Simulation summary

ordered In0.875Ga0.125P in Cm, monoclinic, substitutional germanium on the phosphorus site (Ge_P) (site 5 of 8), site fraction 1/16
functional: DFT-r2SCAN
energy of substitution: 1.58 eV

A15 RhCr3 in Pm-3n, cubic, substitutional nickel on the rhodium site (Ni_Rh), site fraction 1/8
functional: rev-vdW-DF2
remark: doubtful: it includes the strain energy of another functional's geometry
energy of substitution: -0.07 eV